With rev-vdW-DF2//r²SCAN+rVV10, we obtain for the ligand transfer O* + GeF4 → O-GeF3* + F*, which hands F to a top Si atom (originally bonded to 4 O) on a-SiO2 with 1.4 free OH/nm² (cell area 1.45 nm²) (remark: not checked against measurements; a higher saddle may lie on the way; one patch of a glass that a learned potential made; the saddle covers only a later part of the step; the saddle covers only part of the step; the site is in a strained three-membered ring; the surface is metastable, as it has a lower form) a reverse barrier of 1.83 eV.